Calculated properties

| Formula | Symmetry | Case | Theory | Phonon contribution to the resistivity at 77 K from Ziman's formula with the r2SCAN functional and any spin-orbit coupling (SOC) correction [micro-ohm cm] |
|---|---|---|---|---|
| monoclinic ZnPt₄Si₃ | Pm, no. 6 | spin-orbit: if heavy | the Boltzmann equation for a metal (r²SCAN, scaled by Ziman's formula, with PBEsol's spin-orbit correction) | 5.65 |